Calculated properties

PET-OMat-S (machine-learned potential) gives the point defect Pt<sub>Ag</sub> in Ca<sub>2</sub>AgO<sub>6</sub>I (space group R3) (1 out of 4) a substitution energy E<sub>sub</sub> of 2.04 eV. PET-OMat-S (machine-learned potential) predicts that Co<sub>2</sub>Pt<sub>4</sub>CuAl (space group Cm) has a lowest q = 0 optical phonon frequency ν<sub>opt</sub> (minus sign if imaginary) of 48.57 cm-1. SCAN+rVV10 predicts that Ru<sub>2</sub>PtAl<sub>3</sub> (space group P4/mmm) has a computed energy gap of 0.00 eV. PBEsol predicts that the point defect Ru<sub>Ga</sub> in zinc blende GaSb (1 out of 16) (remark: doubtful) has a net spin magnetization integrated over the cell of 0.400 Bohr magnetons and a largest on-site spin moment of 0.158 Bohr magnetons. HISS predicts that EuIrSn<sub>2</sub>(010) (space group Cmcm) (11.0 Å thick film) has an electron work function of 2.97 eV. HSE06 predicts that the point defect Ti<sub>Ta</sub> in Ta<sub>2</sub>Pt<sub>9</sub>Al (space group P4/mmm) (1 out of 4) has a DOS within ~0.4 eV of E<sub>F</sub> of 0.366 states/eV per atom. HSE06 gives Co<sub>3</sub>PdNi(11-20) (space group R3m) (8.9 Å thick film) (remark: doubtful: the run may have ended in a false, metastable or unconverged electronic or spin state) a DOS within ~0.2 eV of E<sub>F</sub> of 0.201 states/eV per atom, a spin polarization near the Fermi level of 12.43 % and a largest on-site spin moment of 2.247 Bohr magnetons. PBEsol predicts that the (100) surface of V2Pd (space group P4/nmm) (5.9 Å film) has a surface energy of 2.67 J/m^2.